Calculated properties

| Formula | System | Method | Remark | log10 θ_mol,eq (fractional, non-reactive) at 250 °C |
|---|---|---|---|---|
| amorphous HfO2 with 6.7 OH/nm² | tetrakis(dimethylamido)hafnium adsorbed on a full inhibitor layer of isopropanol (bound by iPrOH + OH* → C3H7O* + H2O; 5.0 per nm²), 1.19 nm² cell, gas at 10 Pa | transition-state theory on rev-vdW-DF2//r2SCAN+rVV10 | not checked against measurements; one patch of a glass that a learned potential made; with estimated vibrations | -10.0 |